DFT results

When GePt2SiTi2 [R3m] (under uniaxial strain of -2.25% in the [0001] direction, other dimensions fixed) is calculated with PBEsol, the calculated direct band gap is 1.179 eV.
When AuCu2PdPt [Cm] is calculated with r2SCAN, the average distance d_avg from Pd to the 12 nearest atoms is 2.726 Å and the average distance d_avg from Pt to the 12 nearest atoms is 2.725 Å.
When Zn7S2Se2Te3 [C2/m] is calculated with r2SCAN, the mean atomic volume is 20.4 Å³ per atom.
We ran PET-MAD-S 1.6+D3(BJ) (machine-learned potential) on RbKO2 [C2/c] (+2.25% uniaxial strain along [001], other dimensions held) (remark: without LO-TO splitting) and found that its highest phonon wavenumber at q = 0 (without LO–TO splitting) is 871 cm⁻¹.